Computed values

Formula, Space group, Case, Functional, Remark, Result
ordered W₀.₃₇₅Mo₀.₆₂₅N, P3m1, (0001) plane strained biaxially by +3%, PET-OMat-S (machine-learned potential), -, E_strain 27.87 meV/atom; average of the two in-plane principal stresses (tension taken as positive) 14.01 GPa
HfCrN₂, P6̄m2, -, LDA, doubtful, mean density of states in a window of roughly ±0.2 eV centred on E_F 0.392 states/eV per atom
LaMnCuGe₂, I4̄m2, -, PBE, -, average volume per atom 18.9 Å³/atom
SrMn₂BiO₆, I4mm, -1.2% uniaxial strain parallel to [100], r2SCAN, -, unit-cell edge length c 7.822 angstrom; mass density 7.235 g/cm^3; nearest-neighbor distance averaged over all atoms 2.027 angstrom; shortest Sr nearest-neighbour distance 2.676 angstrom; largest Sr–ligand distance in the first coordination shell 2.818 angstrom; ⟨ε_⊥⟩ 0.310 %
6H-SiC, P6₃mc, "initially P63mc, polymorph 2", PBEsol, -, relative energy vs. the sphalerite-type polymorph -0.99 meV/atom
BaAgBi, P6₃/mmc, P = 0.5 GPa, optB88-vdW, without LO-TO splitting, highest Γ-point phonon frequency 122 cm⁻¹
ordered Ge₀.₂₅Si₀.₇₅O₂, P4̄m2, -, r2SCAN, doubtful, reciprocal of the direction-averaged inverse hole effective mass 1.824 m_e
hcp Ni, P63/mmc, "+1.6% uniaxial strain along [1-100], other dimensions held", MEAM (force field), without LO-TO splitting, highest Γ-point phonon frequency 303 cm⁻¹
Ag₂Sb₈O₂₁, C2/m, -, PBEsol, -, heat of formation -1.18 eV per atom
FeBr₂, -, "isolated sheet, both in-plane lattice constants changed by +2%", PBE, -, magnetic moment 1.33 Bohr magnetons per atom
W2Mo2S3Se5, P3m1, -2% biaxial strain in the (0001) plane, GFN1-xTB (tight binding), -, average volume per atom 17.9 Å³/atom
GeHf₂O₆, C222, P = 2 GPa, GLLB-SC, -, calculated lowest direct band-gap energy E_dir 8.627 eV
HfZrNbN₃, P3m1, -, PW91, -, heat of formation -1.54 eV per atom
AlCu, P4/nmm, -, PBEsol, -, mean density of states in a window of roughly ±0.2 eV centred on E_F 0.240 states/eV per atom; average Fermi velocity 8.831 10⁵ m/s
TiTa₂NbCo₈, R3m, "+1.6% [0001] uniaxial strain, lateral dimensions fixed", PBEsol, -, nearest-neighbor distance averaged over all atoms 2.459 angstrom; shortest Co nearest-neighbour distance 2.315 angstrom; largest Co–ligand distance in the first coordination shell 2.378 angstrom
LiSrGaP₂, I4̄m2, -2% uniaxial strain parallel to [110], GW (G0W0@PBE), -, calculated lowest direct band-gap energy E_dir 1.479 eV